Mo5RuAl2 (space group P-4m2), -0.8% biaxial strain in the (110) plane / SevenNet-0 (machine-learned potential) / mean atomic volume 15.2 Å3/atom
Sc₅N₄P (space group C2/m, monoclinic), -0.5% uniaxial deformation along [010] / PET-OMAD-S (machine-learned potential) / mean atomic volume 12.5 Å3/atom
TiMoN₂ (titanium molybdenum nitride) (space group P6₃/mmc, hexagonal) / DFT-PBE / mean atomic volume 9.9 Å3/atom
H (space group I4/mmm), -1.2% uniaxial strain along [001] / PET-MAD-S 1.6+D3(BJ) (machine-learned potential) / mean atomic volume 13.7 Å3/atom